With DFT (r2SCAN), we obtain for Li₃UO₄ (space group No. 139) a largest atomic moment of 0.83 μB, a magnetisation of 0.00 T and a lead of parallel spins over the best other order of -5 meV per magnetic atom.
With DFT (r2SCAN), we obtain for NaRuO₃ (space group No. 227) a largest atomic moment of 1.41 μB, a magnetisation of 0.00 T and a lead of parallel spins over the best other order of -115.4 meV per magnetic atom.
With r²SCAN+rVV10, we obtain for MnFeO3(OH) (space group Pm) a largest atomic moment of 3.82 μB, a magnetisation of 0.39 T and a lead of parallel spins over the best other order of -80 meV per magnetic atom.
Calculations on NaMnTiI₆ (space group No. 149) with r²SCAN+U+rVV10 (remark: the magnetic order is undecided) yield a largest atomic moment of 4.61 μB, a magnetisation of 0.22 T and a lead of parallel spins over the best other order of 0.0 meV per magnetic atom.
Calculations on TlFe₂VS₄ (space group No. 8) with r²SCAN+rVV10 yield a largest atomic moment of 2.85 μB, a magnetisation of 0.00 T and a lead of parallel spins over the best other order of -57 meV per magnetic atom.
With r²SCAN+U, we obtain for CsCr₃TeO₈ (space group No. 12) a largest atomic moment of 2.41 μB, a magnetisation of 0.00 T and a lead of parallel spins over the best other order of -6 meV per magnetic atom.
Calculations on LaFeSi₂ (space group No. 63) with DFT (r2SCAN) yield a largest atomic moment of 2.28 μB, a magnetisation of 0.00 T, a size of the spin polarisation at Fermi level of 0.0 % and a lead of parallel spins over the best other order of -22 meV per magnetic atom.
With DFT (r2SCAN), we obtain for Mn3Fe2B2 (space group Amm2) (remark: the magnetic order is undecided) a largest atomic moment of 3.16 μB, a magnetisation of 0.00 T, a size of the spin polarisation at Fermi level of 0.0 % and a lead of parallel spins over the best other order of -116 meV per magnetic atom.
With r²SCAN+rVV10, we obtain for CsMgFeSeS₂ (space group No. 63) a largest atomic moment of 3.46 μB, a magnetisation of 0.00 T and a lead of parallel spins over the best other order of -214.9 meV per magnetic atom.
With r²SCAN+U+rVV10, we obtain for spinel ZnMn₂O₄ a largest atomic moment of 3.32 μB, a magnetisation of 0.00 T and a lead of parallel spins over the best other order of -46 meV per magnetic atom.
With r²SCAN+rVV10, we obtain for EuBeSiS₄ (space group No. 23) a largest atomic moment of 6.88 μB, a magnetisation of 0.56 T and a lead of parallel spins over the best other order of 2 meV per magnetic atom.
With r²SCAN+U, we obtain for Tl2AgNiF5 (space group P4/mmm) a largest atomic moment of 1.72 μB, a magnetisation of 0.00 T and a lead of parallel spins over the best other order of -32 meV per magnetic atom.